First-principles data

compound; system; functional; remark; result
fourth transition state in the aqueous cleavage of the Si-Ge bond of SiHF2-GeH3 (a cluster model of SiGe) by F⁻; "3 further explicit waters, etchant at 1 mol/L, associative path; at this point: 2 H transfers"; ωB97M-V/SMD//B3LYP-D4; -; "intrinsic atomic orbital charge on the central Si 1.79 e; intrinsic atomic orbital charge on the leaving Ge -0.36 e"
OH- and NH-terminated β-Si₃N₄(0001) (6.0 OH/nm², 6.0 NH/nm²); methoxo(methyl)bis(methylcyclopentadienyl)hafnium adsorbed, in-plane cell area 1.50 nm², pressure of the gas 10 Pa; transition-state theory on optB88-vdW//r2SCAN+rVV10; "not checked against measurements; the slab has a lower form"; log10 of the equilibrium fractional coverage by the intact molecule, ignoring reactions (250 °C) -4.3